{"compound": "TiWPt2Si4", "space_group": "#123", "system": "neutral antisite Ti on the Pt sublattice (next to 2 Pt, 8 Si and 4 W), 32 atoms/cell", "method": "r2SCAN", "DOS within ~0.4 eV of EF [states/eV per atom]": 0.517}
{"compound": "Pt2NiCuAl2", "space_group": "#160", "system": "neutral H interstitial defect, 24 atoms/cell", "method": "optB86b-vdW", "DOS within ~0.4 eV of EF [states/eV per atom]": 0.533}
{"compound": "TiNi3Si4", "space_group": "#6", "system": "neutral missing Ti atom, 32 atoms/cell", "method": "optB88-vdW", "DOS within ~0.4 eV of EF [states/eV per atom]": 0.537}
{"compound": "Ti3Ta2Al2C3", "space_group": "#160", "system": "Hg-on-Al substitution (next to 6 Al, 3 Ta and 3 Ti), 1 of 8 replaced", "method": "r2SCAN", "DOS within ~0.4 eV of EF [states/eV per atom]": 0.339}